DFT results

1. (001) Mn3NiIr4 surface in Pmmm, MnIr-terminated, with MnIr and NiIr beneath: DFT-r2SCAN work function 4.78 eV
2. Fe3CoB4 in Pm, (001) surface, ending in Fe over B: DFT-r2SCAN work function 3.75 eV
3. Mg3Mn2Al18 in Fd-3m, (100) surface, ending in Mg (out of MgAl4) over 4 Al: DFT-r2SCAN work function 4.01 eV
4. (001) ScNbIr2Sb2 surface in Pmn21, terminated by a half-occupied layer of Ir, with Ir and NbSb beneath: DFT-r2SCAN work function 3.93 eV
5. (0001) Ni2In3 surface in P-3m1, In-terminated, with Ni beneath: DFT-r2SCAN work function 4.28 eV
6. (101) LaOs2Si2 surface in I4/mmm, Si-terminated, with Os beneath: DFT-r2SCAN work function 4.74 eV
7. (100) Mg3MnNi2 surface in Fd-3m, terminated by 2 Mn, with 2 Ni beneath: DFT-r2SCAN work function 3.94 eV
8. TaRuRhZn in F-43m, (100) surface, ending in TaZn over RuRh: DFT-r2SCAN work function 4.20 eV
9. (10-11) hcp cadmium surface, Cd-terminated, with Cd beneath: DFT-r2SCAN work function 3.91 eV [measured: Cd (hcp (A3), P63/mmc): work function 3.92 eV (thermionic)]
10. (101) BaLa5Te8 surface in I-4, La-terminated, with Te and Ba beneath: r2SCAN+rVV10 work function 2.40 eV
11. NbPt3 in Pmmn, (001) surface, ending in 2 Pt over NbPt: DFT-r2SCAN work function 5.25 eV
12. (110) BaAs3 surface in C2/m, As-terminated, with Ba beneath: r2SCAN+rVV10 work function 3.55 eV